DFT results

perturbation theory (r²SCAN) predicts that GaCuGeTe₄ in I4̄ has an electronic dielectric constant supplied to AMSET of 12.8.
r²SCAN gives the (112) surface of Mo5Ge3 in I4/mcm an E_surf of 1.81 J/m^2.
r²SCAN predicts that Sc5Si2Sb2 in Cmce has a compression modulus of 79 GPa.
r²SCAN gives Ca₄Se₃ in R3̄m a V/N of 29.0 A^3/atom.
r²SCAN predicts that η-Fe₃Mo₃N(111) has an E_surf of 2.37 J/m^2.
r²SCAN gives TiMnNaTe₄ in Pm a formation energy of -0.75 eV per atom.
r²SCAN gives the (131) surface of Hf3Ni2Si3 in Cmcm (no spin) a WF of 4.36 eV.
r²SCAN predicts that FeMn₂Si in F4̄3m has an elastic shear modulus of 100 GPa and a tensile modulus of 241 GPa.
r²SCAN predicts that SnNi₂Dy₂ in P4/mbm has a formation energy of -0.61 eV per atom.
r²SCAN+rVV10 gives the (110) surface of ZnHPO4·H2O in P1 (remark: may be polar) an E_surf of 0.68 J/m^2.
r²SCAN+rVV10 gives V₃GaO₈ in Cm a theoretical band gap of 0.00 eV.
r²SCAN+rVV10 gives TiTlRbO₃ in Cmcm a theoretical density of 5.71 g/cm^3, an energy above the convex hull of competing phases of 22 meV atom⁻¹ and a cohesive energy per atom of 5.14 eV per atom.
r²SCAN+U, with independent particles gives VMgO₃ in Cmcm (gap: own, wavelength: 365, period: 100, width: 30, height: 150) a film refractive index at 365 nm of 1.96 and an optical constant k of the film at 365 nm of 0.09.
DD-r²SCANH with spin-orbit coupling predicts that tetragonal Y₂Ge₂O₇ has a DD-r²SCANH direct–fundamental gap difference Eg,dir − Eg of 0.00 eV.
at 0 K, r²SCAN gives chalcopyrite-type ZnGeP₂ a largest clamped electro-optic coefficient of 3.01 pm/V, a clamped n³r/ε in the optimal direction (ε parallel to the applied field) of 8.47 pm/V and a maximum clamped electro-optic figure of merit n³r of 103.1 pm/V.
MPB, on r²SCAN with the gap of HSE06 predicts that InAuSe₂ in Cc has a minimum pitch between two waveguides at 1310 nm of 1157 nm.